First-principles data

crystal & space group & theory & result \\
\hline
FeHCl4 & P21/m & r2SCAN+U+rVV10 & shortest H–Cl distance 1.29 Å; shortest Fe–Cl distance 2.15 Å \\
MoSe₄Br & P-1, no. 2 & r2SCAN+rVV10 & nearest-neighbour Se–Se distance 2.32 Å; shortest Mo–Se distance 2.54 Å; shortest Se–Br distance 2.74 Å \\
Sc4GaTe & Pnma & r2SCAN & density of states at the Fermi energy 0.62 per eV per atom \\
full-Heusler Mn₂TiSi & - & r2SCAN & intraband plasma frequency 3.19 eV; root-mean-square Fermi velocity 2.68 ×10⁵ m/s; bulk resistivity × electron mean free path 13.2 ×10⁻¹⁶ Ω m²; transport spin polarization -100 % \\